{"formula": "zinc-doped Hf₀.₅Zr₀.₅O₂ in the polar Pca2_1 phase, Zn on 3.12% of cation sites with compensating V_O on 1.56% of O sites", "case": "(111) film at -2% biaxial strain, one quasi-random Zr16Hf15ZnO63 cell, single domain, axis 1 the long one and 3 along the polarization as counted from fluorite", "xc": "r²SCAN", "remark": "not checked against measurements", "C11 [GPa]": 397, "C22 [GPa]": 400, "C33 [GPa]": 394, "C23 [GPa]": 136, "C13 [GPa]": 127, "C12 [GPa]": 160}
{"formula": "Pca2₁ HfO₂", "case": "(111) film at +2% biaxial strain, single domain, axis 1 the long one and 3 along the polarization as counted from fluorite", "xc": "PBEsol", "remark": "not checked against measurements", "C11 [GPa]": 317, "C22 [GPa]": 381, "C33 [GPa]": 378, "C23 [GPa]": 116, "C13 [GPa]": 87, "C12 [GPa]": 114}
{"formula": "wurtzite AlN with 8.33% Y on the cation sublattice", "case": "(0001) film at -2% biaxial strain, one quasi-random Al44Y4N48 cell, single domain", "xc": "LDA", "remark": "not checked against measurements", "C11 [GPa]": 374, "C12 [GPa]": 168, "C13 [GPa]": 129, "C33 [GPa]": 363, "C44 [GPa]": 92}
{"formula": "wurtzite GaN with Ti on 18.8% of the cation sites and compensating vacancies on 6.25% of the cation sites", "case": "stress-free, one quasi-random Ga36Ti9N48 cell, single domain", "xc": "r²SCAN+rVV10", "remark": "not checked against measurements", "C11 [GPa]": 295, "C12 [GPa]": 129, "C13 [GPa]": 100, "C33 [GPa]": 297, "C44 [GPa]": 79}
{"formula": "wurtzite AlN with Zn on 16.7% of the cation sites and Hf on 16.7% of the cation sites", "case": "(0001) film at -1% biaxial strain, one quasi-random Al32Zn8Hf8N48 cell, single domain", "xc": "LDA", "remark": "not checked against measurements", "C11 [GPa]": 326, "C12 [GPa]": 156, "C13 [GPa]": 133, "C33 [GPa]": 281, "C44 [GPa]": 85}
{"formula": "Zn/Zr co-substituted wurtzite AlN with cation-site fractions of 25% Zn and 25% Zr", "case": "stress-free, one quasi-random Al24Zn12Zr12N48 cell, single domain", "xc": "r²SCAN+rVV10", "remark": "not checked against measurements", "C11 [GPa]": 276, "C12 [GPa]": 142, "C13 [GPa]": 126, "C33 [GPa]": 209, "C44 [GPa]": 84}
{"formula": "ZrO₂:(Sc,F) in the polar Pca2₁ phase, 12.5% cation-site Sc and 6.25% anion-site F", "case": "stress-free, one quasi-random Zr28Sc4O60F4 cell, single domain, axis 1 the long one and 3 along the polarization as counted from fluorite", "xc": "LDA", "remark": "not checked against measurements", "C11 [GPa]": 388, "C22 [GPa]": 377, "C33 [GPa]": 371, "C23 [GPa]": 131, "C13 [GPa]": 122, "C12 [GPa]": 157}
{"formula": "Ca/Ti co-substituted wurtzite GaN with cation-site fractions of 12.5% Ca and 12.5% Ti", "case": "stress-free, one quasi-random Ga36Ca6Ti6N48 cell, single domain", "xc": "r²SCAN", "remark": "not checked against measurements", "C11 [GPa]": 277, "C12 [GPa]": 130, "C13 [GPa]": 105, "C33 [GPa]": 271, "C44 [GPa]": 75}
{"formula": "antimony-doped Hf₀.₅Zr₀.₅O₂ in the polar Pca2_1 phase, Sb on 12.5% of cation sites with compensating V_O on 3.12% of O sites", "case": "stress-free, one quasi-random Hf14Zr14Sb4O62 cell, single domain, axis 1 the long one and 3 along the polarization as counted from fluorite", "xc": "r²SCAN+rVV10", "remark": "not checked against measurements", "C11 [GPa]": 288, "C22 [GPa]": 323, "C33 [GPa]": 324, "C23 [GPa]": 110, "C13 [GPa]": 87, "C12 [GPa]": 118}
{"formula": "wurtzite AlN with 25% Lu on the cation sublattice", "case": "stress-free, one quasi-random Al36Lu12N48 cell, single domain", "xc": "r²SCAN", "remark": "not checked against measurements", "C11 [GPa]": 308, "C12 [GPa]": 137, "C13 [GPa]": 122, "C33 [GPa]": 262, "C44 [GPa]": 97}
{"formula": "ZrO₂:Ce (Pca2₁, Ce on 12.5% of cation sites)", "case": "(001) film at -2% biaxial strain, one quasi-random Zr28Ce4O64 cell, single domain, axis 1 the long one and 3 along the polarization as counted from fluorite", "xc": "r²SCAN+rVV10", "remark": "not checked against measurements", "C11 [GPa]": 411, "C22 [GPa]": 384, "C33 [GPa]": 404, "C23 [GPa]": 152, "C13 [GPa]": 144, "C12 [GPa]": 189}
{"formula": "Be/Hf co-substituted wurtzite AlN with cation-site fractions of 4.17% Be and 4.17% Hf", "case": "stress-free, one quasi-random Al44Be2Hf2N48 cell, single domain", "xc": "r²SCAN", "remark": "not checked against measurements", "C11 [GPa]": 387, "C12 [GPa]": 137, "C13 [GPa]": 111, "C33 [GPa]": 354, "C44 [GPa]": 118}